We ran r2SCAN on Ge2Si5C (P3m1, No. 156) and found that its mass per unit volume is 3.405 g/cm³, its mean distance to the closest neighbouring atom is 2.199 Å, its length of lattice vector a is 3.692 Å, its lattice parameter c is 12.30 Å and its avg. NN distance at the Ge site (4 neighbors) is 2.340 Å.